DFT results

AlBrCl₃ adsorbed on the Al/Sc-terminated Al₃Sc(111) surface was studied in optB88-vdW//rev-vdW-DF2 (remark: the same calculation in rev-vdW-DF2 missed its lab check), where its formation energy (against Al(s), HBr(g), HCl(g) and H2(g)) equals -6.44 eV.
a-SiO₂/a-InGaZnO₄ interface with a nearby oxygen vacancy (1.6 Å into the amorphous SiO2 from interface 1, at a site bonded to 2 Si + 1 Zn, Fermi level at the VBM of amorphous InGaZnO4, against O2 molecules) was studied in DFT-HSE06 (remark: one site in one model; not checked against measurements), where its formation energy (charge +2) equals -0.66 eV and its formation energy (charge 0) equals 5.68 eV.